DFT results

When CdZnGeSiO6 (R3) ([0001] axis strained by +3%, remaining dimensions unchanged) is calculated with DFT-r2SCAN, the electron effective mass is 0.28 m_e. When Pb2SnGeF8 (P4mm) is calculated with rVV10 (remark: doubtful), the electron effective mass is 0.74 m_e. When YHF2 (P4/mmm) is calculated with DFT-PBE, the electron effective mass is 1.91 m_e. We ran PBE+D3(BJ) on VNb2TaO10 (Pm) (remark: doubtful) and found that its electron effective mass is 1.49 m_e. We ran PBE+D3(BJ) on GaIn3Se3S (P3m1) ((0001)-plane biaxial strain: +0.5%) and found that its electron effective mass is 0.08 m_e. We ran GLLB-SC on K2NaAlF6 (dipotassium sodium hexafluoroaluminate) (Fm-3m) and found that its electron effective mass is 0.61 m_e. We ran DFT-PBEsol on a two-dimensional structure of HfS2 (hafnium disulfide) and found that its electron effective mass is 0.42 m_e. We ran DFT-PBE on K2TaNbO6 (R3m) and found that its electron effective mass is 0.64 m_e. We ran PBE+D3(BJ) on orthorhombic SiP2 (Pbam) and found that its electron effective mass is 0.31 m_e. We ran rev-vdW-DF2 on HPbOCl (Pnma) (+6.75% shear strain between [001] and [010]) and found that its electron effective mass is 0.85 m_e. When Al2GaN3 (Cm) (cell parameters taken from InAl2N3) is calculated with DFT-PBEsol, the electron effective mass is 0.21 m_e. When HfZr2O6 (P-3m1) (at 4 GPa) is calculated with DFT-PBEsol, the electron effective mass is 0.80 m_e.